Computed values

Formula  System  Functional  Remark  ¹⁷O NQCC [MHz]  Local spin population from Voronoi analysis [electrons]
baddeleyite-type HfO₂  Al–Al complex (Al_Hf–Al_Hf), charge -1, spin 1/2, about C1 symmetry, nucleus: O with 1 Al at 1.92 Å and 1 Hf at 2.18 Å, with the most spin  r²SCAN on HSE06 geometries  this charge is never the stable one  -11.4  0.689